Calculations on silver zinc phosphate (AgZnPO₄) (space group P2₁, No. 4) with r2SCAN shifted to the HSE06 gap yield a threshold energy for direct absorption of 1 per micrometer of 4.50 eV, a theoretical E_onset − Eg of 0.61 eV, a threshold energy for direct absorption of 10 per micrometer of 6.26 eV, a linear absorption coefficient (direct transitions, 589 nm) of 0.00 per μm and a maximum theoretical PV efficiency for a 0.5-micrometer-thick absorber (direct absorption only) of 0.0 %.